Relaxed structures from a DFT study of Pd at the coincidence interface of Rh(111) with β-Si3N4(0001)

They can include metastable forms and reference structures, such as a clean host or a free molecule. Learned potentials proposed many of the starting structures, and made any amorphous part.

A periodic cell (N96PdRh124Si72), relaxed in r2SCAN with the first 67 atoms held:
293
Lattice="13.4368 0 0 -6.7184 11.6366 0 0 0 22.7301" pbc="T T T"
Rh 10.272 2.327 1.402
Rh 6.217 4.758 1.366
Rh -0.51 6.887 1.366
Rh 3.595 9.337 1.402
Rh -5.709 11.634 1.366
Rh -0.433 11.614 1.402
Rh -0.466 2.345 1.535
Rh 4.921 2.306 1.535
Rh 8.904 4.659 1.485
Rh 2.261 6.991 1.535
Rh -1.768 9.264 1.485
Rh 6.298 9.356 1.485
Rh 11.728 0.051 1.618
Rh 7.529 2.377 1.618
Rh 0.896 9.215 1.618
Rh 3.647 0.031 1.661
Rh 8.957 0.002 1.681
Rh 2.267 2.318 1.717
Rh -1.8 4.586 1.661
Rh 0.871 4.637 1.717
Rh 3.578 4.687 1.717
Rh -3.114 6.835 1.651
Rh 4.869 7.025 1.661
Rh 7.474 7.039 1.651
Rh -4.362 9.404 1.651
N 11.208 1.064 20.898
N 2.041 1.397 20.892
N 6.912 1.42 20.898
N 4.489 4.951 20.892
N 0.186 5.294 20.892
N 8.804 5.269 20.897
N -2.246 8.872 20.897
N 6.876 9.138 20.897
N 2.033 9.158 20.898
Si 5.164 1.6 20.961
Si -1.199 2.488 20.961
Si 9.484 3.67 20.998
Si -1.53 5.523 21.014
Si 5.545 6.323 21.014
Si 2.751 7.554 20.961
Si 5.152 9.348 20.998
Si -1.201 10.26 20.998
Si -4.018 11.432 21.014
N -2.229 3.908 21.07
N 4.496 7.736 21.07
N -2.269 11.634 21.07
N 2.239 3.881 22.198
N 8.957 0.002 22.286
Si 10.708 0.246 22.33
Si 7.87 1.396 22.33
Si 1.521 2.25 22.301
N -0.155 2.424 22.279
N 4.697 2.535 22.279
Si 4.01 4.075 22.301
Si 1.185 5.318 22.301
N 2.175 6.682 22.279
N -4.48 7.76 22.282
Si 1.574 10 22.33
N 9.006 2.753 22.417
Si 8.342 6.039 22.371
N 6.59 6.101 22.415
N -1.86 6.539 22.415
Si -2.683 8.087 22.371
Si 7.775 9.152 22.371
N 4.597 10.22 22.417
N -0.169 10.305 22.417
N -4.733 10.638 22.415
Rh 6.285 1.532 3.691
Rh 11.615 1.548 3.693
Rh 8.926 6.185 3.75
Rh -3.104 8.518 3.748
Rh 2.25 8.556 3.69
Rh 7.608 8.571 3.75
Rh 0.881 1.531 3.762
Rh 3.633 1.55 3.828
Rh 8.954 1.562 3.798
Rh -0.471 3.837 3.825
Rh 4.949 3.879 3.762
Rh 7.604 3.887 3.807
Rh 10.296 3.857 3.803
Rh -1.782 6.191 3.791
Rh 0.884 6.228 3.769
Rh 3.56 6.245 3.826
Rh 6.253 6.203 3.793
Rh -0.453 8.521 3.804
Rh 4.909 8.55 3.797
Rh -4.475 10.877 3.791
Rh -1.772 10.865 3.801
Rh 0.884 10.853 3.8
Rh 3.592 10.857 3.802
Rh 6.282 10.864 3.808
Rh 2.239 3.875 3.874
Rh 2.218 0.788 5.948
Rh 8.956 7.758 5.881
Rh 4.951 0.788 5.984
Rh 7.618 0.786 5.96
Rh 10.308 0.764 5.96
Rh 12.97 0.778 5.978
Rh 0.871 3.103 6.013
Rh 3.589 3.082 6.012
Rh 6.275 3.088 5.983
Rh 8.963 3.111 5.993
Rh 11.639 3.074 5.992
Rh -0.432 5.434 5.95
Rh 2.251 5.444 6.007
Rh 4.922 5.409 5.954
Rh 7.603 5.426 5.965
Rh 10.293 5.431 5.965
Rh -1.786 7.75 5.964
Rh 0.902 7.766 5.978
Rh 3.562 7.773 5.988
Rh 6.273 7.763 5.96
Rh -5.822 10.093 5.969
Rh -3.134 10.078 5.963
Rh -0.461 10.088 5.995
Rh 2.22 10.082 5.961
Rh 4.927 10.074 5.993
Rh 0.87 0.007 8.132
Rh 3.549 0.026 8.091
Rh 6.274 4.627 8.136
Rh -1.753 4.665 8.098
Rh 4.918 6.943 8.096
Rh -3.176 7.003 8.131
Rh -0.432 6.993 8.134
Rh 7.651 7.004 8.126
Rh -4.479 9.262 8.132
Rh 2.234 11.632 8.144
Rh 6.267 0.041 8.15
Rh 2.228 2.32 8.165
Rh 10.334 2.302 8.161
Rh 7.651 2.362 8.198
Rh 3.589 4.644 8.157
Rh 0.9 4.665 8.159
Rh 8.991 4.67 8.179
Rh -1.819 9.333 8.18
Rh 0.841 9.307 8.173
Rh 3.537 9.287 8.162
Rh 6.265 9.268 8.179
Rh 4.939 11.581 8.194
Rh -0.429 2.32 8.271
Rh 4.92 2.34 8.275
Rh 2.226 6.963 8.27
Rh 6.339 6.202 10.181
Rh -1.823 6.265 10.183
Rh -4.519 10.805 10.182
Rh 9.016 1.578 10.327
Rh 10.476 3.845 10.295
Rh 2.24 3.875 10.292
Rh 4.813 8.4 10.296
Rh 3.586 10.806 10.331
Rh -1.867 11.014 10.287
Rh 11.641 1.405 10.364
Rh 6.395 1.638 10.367
Rh -0.529 8.554 10.431
Rh 2.121 8.593 10.358
Rh 6.27 10.783 10.439
Rh 0.935 1.468 10.51
Rh 3.551 1.706 10.513
Rh -0.296 3.822 10.511
Rh 4.98 3.946 10.511
Rh 7.685 3.921 10.463
Rh 3.467 6.096 10.517
Rh 0.808 6.203 10.503
Rh 8.989 6.211 10.455
Rh 7.595 8.5 10.47
Rh -3.155 8.563 10.472
Pd 0.851 10.898 10.49
N 2.08 1.363 12.279
Si 9.311 3.692 12.328
N 4.491 4.998 12.276
N 0.142 5.271 12.277
N 8.634 5.277 12.283
Si -1.58 5.556 12.315
Si 5.602 6.347 12.313
N -2.167 8.722 12.289
N 6.971 9.271 12.29
Si 5.262 9.487 12.325
Si -1.128 10.099 12.322
Si -4.02 11.367 12.315
N 11.23 1.214 12.388
N 6.769 1.385 12.393
Si 5.079 1.56 12.37
Si -1.191 2.58 12.368
N 11.078 3.949 12.383
Si 2.831 7.5 12.368
N 4.6 7.826 12.382
N 2.154 9.061 12.387
N -2.238 11.499 12.379
N 8.956 0.002 13.613
N 2.237 3.879 13.585
Si 10.697 0.244 13.675
Si 7.875 1.389 13.677
Si 1.559 2.277 13.676
Si 3.963 4.091 13.676
Si 1.192 5.268 13.675
Si 8.233 6.167 13.709
N -4.478 7.756 13.662
Si -2.738 7.927 13.711
Si 7.944 9.178 13.713
Si 1.579 10.008 13.674
N -0.174 2.507 13.77
N 4.628 2.475 13.772
N 8.878 2.831 13.756
N -2.035 6.349 13.783
N 6.515 6.345 13.782
N 2.257 6.654 13.769
N -0.17 10.151 13.754
N 4.732 10.294 13.752
N -4.479 10.577 13.784
N 4.485 4.911 15.149
N 0.223 5.31 15.149
N 4.49 0 15.154
N 11.197 1.044 15.168
N 2.008 1.417 15.15
N 6.933 1.421 15.169
Si 5.191 1.614 15.186
Si -1.2 2.454 15.185
Si 9.434 3.687 15.177
N 11.191 3.87 15.155
N 8.725 5.297 15.161
Si -1.53 5.478 15.194
Si 5.507 6.344 15.192
Si 2.724 7.571 15.184
N 4.473 7.769 15.153
N -2.231 8.787 15.162
N 2.023 9.176 15.167
N 6.943 9.19 15.162
Si 5.193 9.382 15.175
Si -1.191 10.207 15.175
Si -3.979 11.453 15.194
N 8.957 0.001 16.59
Si 10.703 0.193 16.598
Si 7.917 1.417 16.599
Si 1.53 2.269 16.594
N -0.221 2.443 16.621
N 4.712 2.468 16.622
N 8.94 2.852 16.625
N 2.239 3.88 16.578
Si 3.988 4.071 16.594
Si 1.198 5.299 16.594
Si 8.247 6.149 16.605
N -2.005 6.342 16.633
N 6.493 6.324 16.632
N 2.225 6.729 16.621
N -4.479 7.759 16.603
Si -2.731 7.949 16.606
Si 7.918 9.178 16.607
Si 1.532 10.029 16.597
N -0.221 10.197 16.625
N 4.716 10.227 16.624
N -4.49 10.61 16.633
N 11.211 1.027 18.045
N 2.001 1.409 18.04
N 6.941 1.44 18.046
N 4.497 4.909 18.04
N 0.218 5.322 18.04
N 8.722 5.291 18.049
N -2.224 8.79 18.049
N 2.001 9.173 18.045
N 6.937 9.197 18.049
N 4.477 0 18.086
Si 5.188 1.609 18.063
Si -1.202 2.461 18.062
Si 9.45 3.689 18.074
N -2.241 3.882 18.086
Si -1.534 5.494 18.086
Si 5.523 6.34 18.085
Si 2.731 7.569 18.062
N 4.48 7.758 18.085
Si 5.185 9.368 18.073
Si -1.2 10.221 18.073
Si -3.991 11.443 18.086
N 8.957 0.002 19.509
Si 10.706 0.184 19.48
Si 7.925 1.425 19.481
Si 1.523 2.269 19.476
N -0.226 2.453 19.494
N 4.708 2.46 19.494
N 8.961 2.845 19.524
N 2.239 3.881 19.489
Si 3.992 4.067 19.476
Si 1.201 5.306 19.476
Si 8.258 6.146 19.492
N 6.508 6.319 19.532
N -2.008 6.358 19.532
N 2.235 6.729 19.494
N -4.48 7.759 19.514
Si -2.733 7.96 19.492
Si 7.909 9.172 19.493
Si 1.523 10.032 19.48
N -0.225 10.22 19.524
N 4.699 10.213 19.523
N -4.503 10.6 19.533

A periodic cell (N96PdRh124Si72), relaxed in r2SCAN with the first 67 atoms held:
293
Lattice="13.4368 0 0 -6.7184 11.6366 0 0 0 22.7301" pbc="T T T"
Rh 10.272 2.327 1.402
Rh 6.217 4.758 1.366
Rh -0.51 6.887 1.366
Rh 3.595 9.337 1.402
Rh -5.709 11.634 1.366
Rh -0.433 11.614 1.402
Rh -0.466 2.345 1.535
Rh 4.921 2.306 1.535
Rh 8.904 4.659 1.485
Rh 2.261 6.991 1.535
Rh -1.768 9.264 1.485
Rh 6.298 9.356 1.485
Rh 11.728 0.051 1.618
Rh 7.529 2.377 1.618
Rh 0.896 9.215 1.618
Rh 3.647 0.031 1.661
Rh 8.957 0.002 1.681
Rh 2.267 2.318 1.717
Rh -1.8 4.586 1.661
Rh 0.871 4.637 1.717
Rh 3.578 4.687 1.717
Rh -3.114 6.835 1.651
Rh 4.869 7.025 1.661
Rh 7.474 7.039 1.651
Rh -4.362 9.404 1.651
N 11.208 1.064 20.898
N 2.041 1.397 20.892
N 6.912 1.42 20.898
N 4.489 4.951 20.892
N 0.186 5.294 20.892
N 8.804 5.269 20.897
N -2.246 8.872 20.897
N 6.876 9.138 20.897
N 2.033 9.158 20.898
Si 5.164 1.6 20.961
Si -1.199 2.488 20.961
Si 9.484 3.67 20.998
Si -1.53 5.523 21.014
Si 5.545 6.323 21.014
Si 2.751 7.554 20.961
Si 5.152 9.348 20.998
Si -1.201 10.26 20.998
Si -4.018 11.432 21.014
N -2.229 3.908 21.07
N 4.496 7.736 21.07
N -2.269 11.634 21.07
N 2.239 3.881 22.198
N 8.957 0.002 22.286
Si 10.708 0.246 22.33
Si 7.87 1.396 22.33
Si 1.521 2.25 22.301
N -0.155 2.424 22.279
N 4.697 2.535 22.279
Si 4.01 4.075 22.301
Si 1.185 5.318 22.301
N 2.175 6.682 22.279
N -4.48 7.76 22.282
Si 1.574 10 22.33
N 9.006 2.753 22.417
Si 8.342 6.039 22.371
N 6.59 6.101 22.415
N -1.86 6.539 22.415
Si -2.683 8.087 22.371
Si 7.775 9.152 22.371
N 4.597 10.22 22.417
N -0.169 10.305 22.417
N -4.733 10.638 22.415
Rh 6.29 1.534 3.692
Rh 11.623 1.551 3.689
Rh -3.098 8.519 3.747
Rh 2.256 8.558 3.687
Rh 7.614 8.571 3.75
Rh 0.888 1.53 3.762
Rh 3.633 1.555 3.822
Rh 8.961 1.566 3.796
Rh -0.465 3.84 3.829
Rh 4.955 3.88 3.763
Rh 7.609 3.888 3.808
Rh 10.302 3.859 3.803
Rh -1.778 6.192 3.791
Rh 0.887 6.225 3.758
Rh 3.564 6.246 3.826
Rh 6.258 6.203 3.795
Rh 8.931 6.185 3.751
Rh -0.447 8.52 3.804
Rh 4.917 8.55 3.796
Rh -4.464 10.876 3.796
Rh -1.767 10.87 3.799
Rh 0.889 10.856 3.794
Rh 3.596 10.857 3.805
Rh 6.291 10.866 3.807
Rh 2.244 3.876 3.874
Rh -4.471 7.758 5.883
Rh 2.232 0.791 5.951
Rh 4.963 0.788 5.985
Rh 7.63 0.792 5.953
Rh 10.319 0.768 5.954
Rh 12.984 0.781 5.98
Rh 0.883 3.106 6.014
Rh 3.601 3.082 6.014
Rh 6.284 3.089 5.986
Rh 8.973 3.115 5.996
Rh 11.649 3.075 5.989
Rh -3.135 5.433 5.965
Rh -0.422 5.439 5.954
Rh 2.26 5.446 6.008
Rh 4.93 5.409 5.953
Rh 7.612 5.428 5.967
Rh -1.776 7.753 5.966
Rh 0.913 7.767 5.967
Rh 3.576 7.773 5.984
Rh 6.284 7.764 5.962
Rh -5.81 10.095 5.971
Rh -3.125 10.082 5.962
Rh -0.452 10.089 5.981
Rh 2.235 10.084 5.953
Rh 4.944 10.078 5.988
Rh 0.888 0.007 8.136
Rh 3.569 0.027 8.098
Rh 8.979 0.006 8.129
Rh 6.282 4.628 8.138
Rh -1.743 4.666 8.096
Rh 4.93 6.941 8.095
Rh -3.162 7.012 8.14
Rh -0.419 7.005 8.128
Rh 7.662 7.007 8.131
Rh -4.466 9.263 8.133
Rh 0.88 9.329 8.136
Rh 3.568 9.29 8.149
Rh 6.29 0.038 8.159
Rh 2.238 2.323 8.165
Rh 10.351 2.309 8.158
Rh 7.665 2.373 8.2
Rh 3.599 4.644 8.159
Rh 0.908 4.667 8.163
Rh 9.002 4.676 8.182
Rh -1.81 9.338 8.164
Rh 6.28 9.271 8.178
Rh 4.963 11.586 8.192
Rh -0.417 2.323 8.273
Rh 4.935 2.342 8.271
Rh 2.237 6.968 8.263
Rh 6.345 6.2 10.186
Rh -1.812 6.256 10.179
Rh -4.492 10.803 10.181
Rh 9.024 1.556 10.331
Rh 10.482 3.846 10.298
Rh 2.249 3.872 10.297
Rh 4.826 8.402 10.293
Rh 2.155 8.602 10.337
Rh 3.593 10.811 10.332
Rh 0.909 10.91 10.303
Rh -1.819 11.025 10.306
Rh 11.659 1.407 10.367
Rh 6.42 1.614 10.368
Rh 0.946 1.464 10.506
Rh 3.56 1.699 10.504
Rh -0.291 3.817 10.521
Rh 4.992 3.94 10.514
Rh 7.695 3.918 10.471
Rh 3.483 6.091 10.516
Rh 0.834 6.178 10.494
Rh 9 6.212 10.463
Rh -3.145 8.547 10.494
Rh 7.606 8.499 10.47
Pd -0.464 8.575 10.471
Rh 6.288 10.778 10.456
N 2.068 1.365 12.282
Si 9.307 3.69 12.331
N 4.481 4.995 12.273
N 0.132 5.272 12.278
N 8.619 5.273 12.284
Si -1.59 5.572 12.32
Si 5.586 6.347 12.311
N 6.959 9.288 12.283
Si 5.245 9.492 12.325
Si -1.196 10.072 12.344
Si -4.031 11.37 12.321
N 11.216 1.22 12.39
N 6.762 1.384 12.394
Si 5.074 1.569 12.369
Si -1.205 2.587 12.374
N 11.07 3.958 12.387
Si 2.815 7.503 12.36
N 4.587 7.829 12.38
N -2.304 8.772 12.352
N 2.129 9.061 12.375
N -2.252 11.515 12.386
N 2.226 3.88 13.586
N 2.223 11.634 13.611
Si 10.683 0.246 13.676
Si 7.866 1.388 13.678
Si 1.547 2.278 13.678
Si 3.951 4.093 13.678
Si 1.18 5.27 13.675
Si 8.206 6.156 13.715
N 8.913 7.746 13.691
Si -2.792 7.929 13.745
Si 7.921 9.183 13.716
Si 1.558 10.005 13.666
N -0.195 10.137 13.747
N -0.185 2.508 13.773
N 4.62 2.48 13.773
N 8.871 2.828 13.757
N 6.491 6.335 13.782
N -2.053 6.36 13.79
N 2.247 6.656 13.764
N 4.718 10.296 13.753
N -4.501 10.581 13.788
N 4.478 -0.001 15.155
N 11.185 1.045 15.169
N 1.999 1.419 15.152
N 6.923 1.42 15.17
Si 5.181 1.614 15.186
Si -1.211 2.455 15.188
Si 9.425 3.684 15.179
N 11.181 3.872 15.157
N 4.47 4.912 15.151
N 0.212 5.314 15.15
N 8.708 5.29 15.163
Si -1.541 5.482 15.196
Si 5.49 6.345 15.195
Si 2.711 7.572 15.181
N 4.459 7.771 15.154
N -2.256 8.789 15.184
N 2.007 9.176 15.161
N 6.925 9.194 15.167
Si 5.178 9.384 15.178
Si -1.207 10.202 15.179
Si -3.992 11.453 15.196
N 8.948 0 16.59
Si 10.693 0.194 16.6
Si 7.909 1.416 16.599
Si 1.521 2.269 16.595
N -0.229 2.443 16.622
N 4.704 2.468 16.623
N 8.934 2.849 16.627
N 2.229 3.88 16.58
Si 3.978 4.071 16.596
Si 1.189 5.3 16.594
Si 8.236 6.147 16.607
N -2.015 6.341 16.639
N 6.482 6.324 16.631
N 2.215 6.73 16.619
N 8.945 7.757 16.613
Si -2.743 7.947 16.622
Si 7.907 9.178 16.608
Si 1.523 10.028 16.594
N -0.231 10.196 16.624
N 4.704 10.227 16.627
N -4.501 10.61 16.636
N 11.205 1.027 18.046
N 1.996 1.41 18.04
N 6.936 1.44 18.047
N 4.491 4.909 18.041
N 0.213 5.322 18.041
N 8.714 5.288 18.049
N 1.994 9.173 18.042
N 4.471 -0.001 18.087
Si 5.182 1.609 18.063
Si -1.208 2.461 18.064
Si 9.444 3.687 18.074
N 11.19 3.881 18.088
Si -1.539 5.492 18.089
Si 5.516 6.34 18.086
Si 2.724 7.57 18.06
N 4.474 7.758 18.086
N -2.23 8.79 18.058
N 6.929 9.197 18.052
Si 5.178 9.368 18.074
Si -1.206 10.221 18.075
Si -3.997 11.443 18.086
N 8.954 0.001 19.508
Si 10.703 0.184 19.482
Si 7.922 1.424 19.48
Si 1.521 2.269 19.476
N -0.229 2.452 19.494
N 4.705 2.46 19.495
N 8.959 2.844 19.525
N 2.236 3.881 19.491
Si 3.989 4.067 19.477
Si 1.198 5.306 19.475
Si 8.254 6.145 19.493
N 6.505 6.319 19.532
N -2.011 6.357 19.535
N 2.232 6.729 19.494
N 8.954 7.759 19.516
Si -2.736 7.959 19.498
Si 7.906 9.172 19.493
Si 1.521 10.032 19.479
N -0.227 10.22 19.523
N 4.694 10.213 19.525
N -4.506 10.6 19.534

A periodic cell (N96PdRh124Si72), relaxed in r2SCAN with the first 67 atoms held:
293
Lattice="13.4368 0 0 -6.7184 11.6366 0 0 0 22.7301" pbc="T T T"
Rh 10.272 2.327 1.402
Rh 6.217 4.758 1.366
Rh -0.51 6.887 1.366
Rh 3.595 9.337 1.402
Rh -5.709 11.634 1.366
Rh -0.433 11.614 1.402
Rh -0.466 2.345 1.535
Rh 4.921 2.306 1.535
Rh 8.904 4.659 1.485
Rh 2.261 6.991 1.535
Rh -1.768 9.264 1.485
Rh 6.298 9.356 1.485
Rh 11.728 0.051 1.618
Rh 7.529 2.377 1.618
Rh 0.896 9.215 1.618
Rh 3.647 0.031 1.661
Rh 8.957 0.002 1.681
Rh 2.267 2.318 1.717
Rh -1.8 4.586 1.661
Rh 0.871 4.637 1.717
Rh 3.578 4.687 1.717
Rh -3.114 6.835 1.651
Rh 4.869 7.025 1.661
Rh 7.474 7.039 1.651
Rh -4.362 9.404 1.651
N 11.208 1.064 20.898
N 2.041 1.397 20.892
N 6.912 1.42 20.898
N 4.489 4.951 20.892
N 0.186 5.294 20.892
N 8.804 5.269 20.897
N -2.246 8.872 20.897
N 6.876 9.138 20.897
N 2.033 9.158 20.898
Si 5.164 1.6 20.961
Si -1.199 2.488 20.961
Si 9.484 3.67 20.998
Si -1.53 5.523 21.014
Si 5.545 6.323 21.014
Si 2.751 7.554 20.961
Si 5.152 9.348 20.998
Si -1.201 10.26 20.998
Si -4.018 11.432 21.014
N -2.229 3.908 21.07
N 4.496 7.736 21.07
N -2.269 11.634 21.07
N 2.239 3.881 22.198
N 8.957 0.002 22.286
Si 10.708 0.246 22.33
Si 7.87 1.396 22.33
Si 1.521 2.25 22.301
N -0.155 2.424 22.279
N 4.697 2.535 22.279
Si 4.01 4.075 22.301
Si 1.185 5.318 22.301
N 2.175 6.682 22.279
N -4.48 7.76 22.282
Si 1.574 10 22.33
N 9.006 2.753 22.417
Si 8.342 6.039 22.371
N 6.59 6.101 22.415
N -1.86 6.539 22.415
Si -2.683 8.087 22.371
Si 7.775 9.152 22.371
N 4.597 10.22 22.417
N -0.169 10.305 22.417
N -4.733 10.638 22.415
Rh 6.285 1.533 3.691
Rh 11.617 1.552 3.689
Rh 8.925 6.186 3.749
Rh -3.102 8.519 3.749
Rh 2.249 8.558 3.692
Rh 7.609 8.573 3.75
Rh 0.881 1.531 3.761
Rh 3.629 1.554 3.822
Rh 8.954 1.564 3.796
Rh -0.471 3.838 3.826
Rh 4.949 3.88 3.763
Rh 7.603 3.889 3.805
Rh 10.296 3.858 3.802
Rh -1.779 6.191 3.798
Rh 0.882 6.227 3.76
Rh 3.558 6.247 3.825
Rh 6.249 6.202 3.799
Rh -0.451 8.521 3.806
Rh 4.909 8.551 3.796
Rh -4.473 10.882 3.798
Rh -1.772 10.868 3.803
Rh 0.883 10.854 3.797
Rh 3.593 10.858 3.802
Rh 6.282 10.866 3.808
Rh 2.239 3.877 3.877
Rh 8.956 7.759 5.882
Rh 2.223 0.79 5.954
Rh 4.952 0.788 5.985
Rh 7.62 0.79 5.954
Rh 10.307 0.765 5.956
Rh 12.972 0.781 5.978
Rh 0.874 3.106 6.016
Rh 3.591 3.084 6.016
Rh 6.275 3.089 5.982
Rh 8.965 3.114 5.992
Rh 11.64 3.076 5.99
Rh -0.43 5.439 5.955
Rh 2.251 5.447 6.012
Rh 4.922 5.412 5.956
Rh 7.604 5.428 5.965
Rh 10.292 5.433 5.964
Rh -1.786 7.753 5.966
Rh 0.903 7.77 5.981
Rh 3.563 7.775 5.987
Rh 6.273 7.766 5.961
Rh -5.822 10.094 5.97
Rh -3.133 10.079 5.965
Rh -0.461 10.087 5.992
Rh 2.221 10.083 5.956
Rh 4.93 10.075 5.992
Rh 0.872 0.008 8.136
Rh 3.555 0.028 8.098
Rh 8.958 0 8.132
Rh 6.275 4.629 8.138
Rh -1.754 4.665 8.102
Rh 4.917 6.947 8.099
Rh -3.178 7.004 8.133
Rh -0.432 6.999 8.137
Rh 7.651 7.007 8.127
Rh -4.479 9.264 8.133
Rh 6.273 0.045 8.154
Rh 2.227 2.319 8.159
Rh 10.338 2.306 8.157
Rh 7.651 2.371 8.191
Rh 3.595 4.649 8.154
Rh 0.895 4.669 8.156
Rh 8.991 4.672 8.178
Rh -1.825 9.33 8.179
Rh 0.837 9.318 8.192
Rh 3.543 9.289 8.155
Rh 6.266 9.271 8.179
Rh 4.944 11.585 8.19
Rh -0.426 2.323 8.271
Rh 4.92 2.346 8.272
Rh 2.224 6.965 8.269
Rh 6.338 6.204 10.181
Rh -1.827 6.267 10.184
Rh -4.515 10.805 10.18
Rh 9.005 1.555 10.324
Rh 10.468 3.842 10.297
Rh 4.812 8.409 10.298
Rh 3.562 10.814 10.325
Rh 0.868 10.899 10.322
Rh -1.843 11.018 10.296
Rh 11.638 1.404 10.363
Rh 6.403 1.622 10.366
Pd 2.241 3.875 10.392
Rh 2.111 8.607 10.364
Rh 6.264 10.779 10.447
Rh 0.922 1.458 10.51
Rh 3.562 1.679 10.497
Rh -0.324 3.831 10.499
Rh 4.994 3.944 10.509
Rh 7.687 3.917 10.461
Rh 3.482 6.12 10.501
Rh 0.802 6.224 10.503
Rh 8.988 6.212 10.457
Rh 7.598 8.501 10.472
Rh -3.157 8.56 10.471
Rh -0.518 8.577 10.45
N 2.075 1.363 12.277
Si 9.308 3.692 12.33
N 4.494 4.994 12.273
N 0.144 5.274 12.274
N 8.632 5.277 12.284
Si -1.58 5.554 12.314
Si 5.599 6.346 12.313
N -2.174 8.717 12.291
N 6.973 9.271 12.29
Si 5.263 9.486 12.328
Si -1.136 10.091 12.329
Si -4.022 11.367 12.315
N 11.234 1.21 12.389
N 6.77 1.364 12.391
Si 5.08 1.555 12.366
Si -1.192 2.578 12.366
N 11.075 3.947 12.384
Si 2.829 7.5 12.366
N 4.599 7.827 12.383
N 2.151 9.06 12.389
N -2.24 11.495 12.383
N 8.957 -0.001 13.615
N 2.238 3.877 13.593
Si 10.698 0.243 13.676
Si 7.876 1.384 13.677
Si 1.559 2.276 13.676
Si 3.964 4.09 13.675
Si 1.192 5.266 13.674
Si 8.231 6.165 13.711
N 8.957 7.755 13.666
Si -2.741 7.922 13.714
Si 7.944 9.178 13.714
Si 1.58 10.007 13.675
N -0.174 2.509 13.768
N 4.63 2.473 13.767
N 8.875 2.829 13.755
N -2.036 6.346 13.783
N 6.513 6.345 13.782
N 2.259 6.652 13.767
N -0.171 10.149 13.754
N 4.732 10.293 13.754
N -4.48 10.576 13.784
N 2.007 1.416 15.15
N 4.486 4.909 15.148
N 0.222 5.309 15.149
N 11.198 1.043 15.168
N 6.933 1.418 15.168
Si 5.191 1.613 15.184
Si -1.2 2.454 15.184
Si 9.433 3.685 15.177
N 11.19 3.869 15.155
N 8.723 5.295 15.161
Si -1.53 5.476 15.194
Si 5.506 6.343 15.193
Si 2.724 7.569 15.183
N 4.473 7.768 15.154
N -2.232 8.785 15.163
N 2.022 9.174 15.167
N 6.942 9.189 15.163
Si 5.193 9.381 15.176
Si -1.191 10.205 15.176
Si -3.979 11.452 15.194
N -2.229 11.635 15.154
N 8.957 0 16.59
Si 10.703 0.193 16.598
Si 7.917 1.416 16.598
Si 1.53 2.268 16.594
N -0.221 2.443 16.62
N 4.712 2.467 16.62
N 8.94 2.85 16.625
N 2.239 3.879 16.58
Si 3.988 4.07 16.593
Si 1.198 5.298 16.593
Si 8.247 6.148 16.606
N -2.006 6.341 16.633
N 6.493 6.323 16.632
N 2.225 6.727 16.62
N -4.48 7.758 16.604
Si -2.731 7.947 16.607
Si 7.918 9.177 16.608
Si 1.533 10.028 16.598
N -0.221 10.196 16.625
N 4.716 10.226 16.625
N -4.49 10.608 16.634
N 11.211 1.027 18.045
N 2 1.409 18.04
N 6.941 1.439 18.046
N 4.497 4.908 18.039
N 0.218 5.321 18.04
N 8.722 5.29 18.049
N -2.224 8.789 18.049
N 2.001 9.172 18.045
N 6.937 9.196 18.05
N 4.477 -0.001 18.086
Si 5.188 1.609 18.062
Si -1.202 2.461 18.062
Si 9.449 3.688 18.073
N -2.241 3.882 18.086
Si -1.534 5.493 18.086
Si 5.522 6.34 18.085
Si 2.731 7.568 18.061
N 4.48 7.758 18.086
Si 5.185 9.367 18.073
Si -1.2 10.22 18.073
Si -3.991 11.442 18.086
N 8.957 0.001 19.508
Si 10.706 0.184 19.481
Si 7.924 1.424 19.481
Si 1.523 2.269 19.476
N -0.226 2.452 19.494
N 4.707 2.459 19.494
N 8.961 2.844 19.524
N 2.239 3.88 19.49
Si 3.992 4.066 19.476
Si 1.2 5.305 19.476
Si 8.257 6.145 19.492
N 6.508 6.319 19.532
N -2.008 6.358 19.532
N 2.234 6.729 19.494
N -4.48 7.759 19.514
Si -2.733 7.96 19.493
Si 7.909 9.171 19.493
Si 1.523 10.032 19.48
N -0.225 10.22 19.524
N 4.698 10.213 19.524
N -4.503 10.6 19.533
